| Formula | Space group | System | experimental value | Method | Remark | Result |
|---|---|---|---|---|---|---|
| In₃GaN₄ | P3m1 | -1% biaxial strain in the (0001) plane | - | PBEsol | - | a-axis length 3.413 Å; unit-cell parameter c 22.64 Å; mass density 6.837 g/cm³; average nearest-neighbor distance 2.064 Å; shortest bond length from Ga to its first coordination sphere 1.925 Å; distance from Ga to its farthest first-shell neighbor 2.051 Å |
| Tl₂VCS | P-6m2 | - | - | PET-OMat-S (machine-learned potential) | - | ΔEf 0.29 eV atom⁻¹ |
| Hg₆SSe₂Te₃ | P3m1 | - | - | PBEsol | - | mean atomic volume 31.1 Å3/atom |
| W₃MoB₈ | P3m1 | +0.8% uniaxial strain along [0001] | - | PBE | - | a-axis length 3.013 Å; unit-cell parameter c 14.16 Å; mass density 10.95 g/cm³; average nearest-neighbor distance 1.941 Å; shortest bond length from W to its first coordination sphere 2.224 Å; distance from W to its farthest first-shell neighbor 2.388 Å |
| rutile (TiO₂) | - | at 4.5 GPa | - | MS2 | doubtful: it includes the strain energy of another functional's geometry | enthalpy relative to the Fd-3m phase -514.8 meV per atom |
| ScGaB₂N₄ | P-42m | - | - | PBEsol | - | C13 165.8 GPa; C33 470.6 GPa; C44 51.89 GPa; Poisson's ratio (Voigt–Reuss–Hill average) 0.344; speed of sound (longitudinal, polycrystalline) 8.771 km/s; transverse acoustic velocity vT in polycrystalline form 4.279 km/s |
| AlGaMgO4 | R3m | at 6 GPa | - | PBEsol | - | wavenumber of the lowest-lying optical phonon at the Brillouin zone centre (negative if imaginary) 129.4 cm⁻¹; average high-frequency dielectric constant 3.467; directionally averaged long-wavelength refractive index 1.862; ne − no -0.003 |
| Pb₂AlNbO₆ | P4/mmm | - | - | PBE0@PBE | - | calculated Eg (direct) 3.004 eV |
| Ge3SiO8 | C2 | - | - | PBE | - | hole effective mass (harmonic mean over directions) 2.977 m_0 |
| Heusler Co₂MnGa | - | - | ordered moment = 3 μB (L21, for Mn) | r2SCAN | - | C12 157.1 GPa; C44 157.2 GPa; largest local spin magnetic moment μ_spin 2.910 μB; Poisson's ratio (Voigt–Reuss–Hill average) 0.275; speed of sound (longitudinal, polycrystalline) 6.131 km/s; transverse acoustic velocity vT in polycrystalline form 3.415 km/s |
| TiSn₂SiO₈ | P3m1 | at 2 GPa | - | PBEsol | - | change in cell volume -1.960 % |
| TiCo2Mn | Fm-3m | - | - | vdW-DF-cx | - | magnetic moment 1.21 μB/atom |
| CsCl-type CsI | Pm-3m | - | band gap = 6.3 eV (B2 (CsCl-type)) | HSEsol | - | calculated Eg (direct) 4.625 eV |
| InGa₃Al₂N₆ | Cm | -0.75% biaxial strain in the (001) plane | - | PBE | - | distance from In to its farthest first-shell neighbor 2.170 Å; (001) out-of-plane strain 0.376 % |
| WS₃ | Pm-3m | +1.5% biaxial strain in the (001) plane | - | optB88-vdW | doubtful | strain-induced change in total energy 7.801 meV per atom |
| MgNiO₂ | R-3m | +2.4% biaxial strain in the (0001) plane | - | mBJ | doubtful | average electron effective mass 2.36 m_0 |
| B7N2P3As2 | Imm2 | - | - | PET-OMat-S (machine-learned potential) | - | wavenumber of the lowest-lying optical phonon at the Brillouin zone centre (negative if imaginary) 69.07 cm⁻¹ |
| SnZnO₂ | Pm | at 1.5 GPa | - | HSE06 | - | calculated energy gap 0.94 eV |
| HfNbB₄ | P6/mmm | - | - | PET-OMAD-S (machine-learned potential) | - | mean atomic volume 9.4 Å3/atom |
| CrFeBSb | Pmn21 | - | - | r2SCAN | - | magnetic moment 1.06 μB/atom |
| Cd₄CI₄ | I4/mmm | - | - | r2SCAN | - | ΔEf 0.07 eV atom⁻¹ |
| Sr₃SiSe | P3m1 | - | - | RPBE | doubtful: it includes the strain energy of another functional's geometry | ΔEf -0.72 eV atom⁻¹ |
| LaRhGe₃ | I4mm | +1% biaxial strain in the (001) plane | - | r2SCAN | - | (001) out-of-plane strain -0.874 % |
| Cd₄HfSnO₈ | P2/m | - | - | MACE-MPA-0 (machine-learned potential) | without LO-TO splitting | ω_max(Γ) 618 cm⁻¹ |
| Li₂GaAlGe₂ | Ima2 | - | - | PBE+D3 | doubtful: it includes the strain energy of another functional's geometry | relative energy E_rel (reference: R3m ordering) -0.206 meV per atom |
| rutile GeO₂ | P4₂/mnm | +1% uniaxial strain along [001] | - | LDA | - | average electron effective mass 0.23 m_0 |
| MoTe₂ | - | 2D form | - | RPBE | - | IP 4.79 eV |
| Tl2Ga2SSe3 | P3m1 | - | - | PET-OMat-S+D3(BJ) (machine-learned potential) | - | wavenumber of the lowest-lying optical phonon at the Brillouin zone centre (negative if imaginary) 16.81 cm⁻¹ |
| In₂AsSb | P3m1 | - | - | optB88-vdW | - | ΔEf -0.14 eV atom⁻¹ |
| HfZrTi₂O₈ | Pm | +2% biaxial strain in the (001) plane | - | MACE-MPA-0+D3(BJ) (machine-learned potential) | - | strain-induced change in total energy 7.902 meV per atom; mean in-plane stress σ∥ (positive = tensile) 5.420 GPa |
| Au₂BC₂ | I4/mmm | - | - | PBE | - | electronic DOS in a window of about ±0.2 eV centered on the Fermi energy 0.204 states/eV per atom |
| Sn₂GeSiO₈ | Imm2 | -1.2% biaxial strain in the (001) plane | - | PBE | - | distance from Si to its farthest first-shell neighbor 1.950 Å; (001) out-of-plane strain 0.713 % |